Formula	Space group	System	Theory	Remark	Result	measured
Mo	Im-3m	(110) surface	RPBE	-	adsorption energy of H by RPBE -0.61 eV; adsorption energy of S by RPBE -2.673 eV; adsorption energy of H less that of S by RPBE 2.07 eV	-
CaF2-type cobalt disilicide	-	-	PBEsol	-	bulk modulus 196 GPa	CoSi2 (Fm-3m): bulk modulus = 158 GPa (298 K, 660 Å film on Si(100), from fitted C11 and C12, Brillouin scattering)
KSbO2	C2/c, #15	-	HSE06 with spin-orbit coupling	-	excess of the least direct gap over the band gap by HSE06 with spin-orbit coupling 0.00 eV; narrowing of HSE06's band gap by spin-orbit coupling 0.00 eV	-
beta-SnS	Cmcm	Cl on S's site	a hydrogen-like model (on r²SCAN+rVV10's band mass)	a hydrogen-like estimate	defect's deepest level by HSE06, from the nearer band edge 0.00 eV; Cl's donor level below the conduction-band bottom, by HSE06 0.00 eV	-